{"formula": "In-Zn-O in the amorphous phase (In:Zn at. ratio 5:1)", "case": "In atom (with a share of the trapped electrons; neighbours O at 2.12, 2.14, 2.17 and 2.19 Å; nearest metal In at 3.05 Å; 2.12 Å from the defect) at an O vacancy (charge 0; the missing O was bonded to 2 In and 1 Zn; nearest metals In at 1.2 Å, In at 2.1 Å, Zn at 2.2 Å, Zn at 3.1 Å and In at 3.4 Å)", "xc": "r²SCAN ΔSCF", "remark": "not checked against measurements; a learned potential made the glass", "In 3d binding energy relative to the average for indium in the defect-free film [eV]": -0.16}
{"formula": "amorphous InGaZnO4 with an amorphous SiO2 overlayer", "case": "In atom (bonded to 4 O at 1.99 to 2.42 Å and 1 N at 2.17 Å; bonded to the added N; 0.5 Å into the amorphous SiO2 from the interface) at an O vacancy with added N (charge -1; at the interface) in a stack", "xc": "r²SCAN ΔSCF on HSE06 geometries", "remark": "atoms' shifts narrowly missed their lab check; one small model of the interface; includes a wider rearrangement of the stack; includes this model's interface dipole", "In 3d BE shift (reference: mean peak position inside the amorphous InGaZnO4, defect absent) [eV]": 0.27}
{"formula": "amorphous multicomponent oxide with In, Ga and Zn cations in a mole ratio of 3:1:1", "case": "In atom (with a share of the trapped electrons; neighbours O at 2.11, 2.16, 2.20 and 2.21 Å; nearest metal In at 2.71 Å; 2.74 Å from the defect) at interstitial H (charge -1; as a hydroxyl; nearest metals Zn at 2.4 Å, Zn at 2.7 Å, In at 2.7 Å, In at 2.9 Å and In at 2.9 Å)", "xc": "HSE06 ΔSCF on r²SCAN geometries", "remark": "not checked against measurements; a learned potential made the glass; metals trap two of the electrons, and in HSE06 such forms are almost never as stable as charge +1; includes a lasting rearrangement of the glass; without the cell's charged background, about 0.2 eV higher per unit of positive charge", "In 3d binding energy relative to the average for indium in the defect-free film [eV]": -0.16}
{"formula": "amorphous multicomponent oxide with In, Ga and Zn cations in a mole ratio of 5:1:3", "case": "nearest metal to an H on metal at interstitial H (charge -1)", "xc": "HSE06 ΔSCF on r²SCAN geometries", "remark": "not checked against measurements; a learned potential made the glass; without the cell's charged background, about 0.2 eV higher per unit of positive charge; some sites include a lasting rearrangement of the glass; most sites probably have a lower form", "In 3d BE shift vs. the defect-free film's In mean (average of 13 In sites) [eV]": -0.24, "lowest shift in In 3d core-electron binding energy (ΔCEBE) among 13 indium sites, measured from the indium mean in the defect-free film [eV]": -0.53, "ΔBE(In 3d) relative to the In mean in the defect-free film (max of 13 In sites) [eV]": 0.08, "In 3d XPS binding energy shift from the indium average of the defect-free film, mean of the 3 sites coordinated to 4 O and 1 H [eV]": -0.31, "In 3d XPS binding energy shift from the indium average of the defect-free film, mean of the 8 sites coordinated to 5 O and 1 H [eV]": -0.19, "Zn 2p BE shift vs. the defect-free film's Zn mean (average of 11 Zn sites) [eV]": -0.07}
{"formula": "amorphous In-Ga oxide (In:Ga = 2:1)", "case": "In atom (neighbours O at 2.06, 2.11, 2.17 and 2.24 Å; H at 1.88 Å; nearest metal Ga at 3.22 Å; 1.88 Å from the defect) at an O vacancy holding two H (charge 0; as two H on metals; the missing O was bonded to 4 In; nearest metals In at 2.2 Å, In at 2.2 Å, In at 2.3 Å, In at 2.4 Å and Ga at 3.7 Å)", "xc": "LAK ΔSCF on r²SCAN geometries", "remark": "not checked against measurements; a learned potential made the glass", "In 3d binding energy relative to the average for indium in the defect-free film [eV]": -0.17}
{"formula": "non-crystalline InGaZnO4", "case": "In atom (neighbours O at 2.11, 2.13, 2.17 and 2.23 Å; H at 1.79 Å; nearest metal Zn at 3.02 Å; 1.79 Å from the defect) at an O vacancy with one H 2.3 Å away (charge -1; as H on metal; the missing O was bonded to 3 In and 1 Ga; the metals nearest to the vacant site are In at 1.9 Å, In at 1.9 Å, Ga at 2.1 Å, In at 2.6 Å and Ga at 3.6 Å)", "xc": "HSE06 ΔSCF on r²SCAN geometries", "remark": "not checked against measurements; a learned potential made the glass; it may ionize in a larger cell; metals trap two of the electrons, and in HSE06 such forms are almost never as stable as charge +1; without the cell's charged background, about 0.2 eV higher per unit of positive charge", "In 3d binding energy relative to the average for indium in the defect-free film [eV]": 0.22}
{"formula": "amorphous multicomponent oxide with In, Ga and Zn cations in a mole ratio of 10:1:1", "case": "In atom (neighbours O at 2.07, 2.12, 2.15 and 2.16 Å; H at 1.89 Å; nearest metal In at 3.30 Å; 1.9 Å from the defect) at an O vacancy holding one H (charge -1; as H on metal; the missing O was bonded to 3 In and 1 Ga; nearest metals In at 1.8 Å, Ga at 1.9 Å, In at 2.4 Å, In at 2.8 Å and In at 3.4 Å)", "xc": "HSE06 ΔSCF on r²SCAN geometries", "remark": "not checked against measurements; a learned potential made the glass; it may ionize in a larger cell; metals trap two of the electrons, and in HSE06 such forms are almost never as stable as charge +1; without the cell's charged background, about 0.2 eV higher per unit of positive charge", "In 3d binding energy relative to the average for indium in the defect-free film [eV]": -0.20}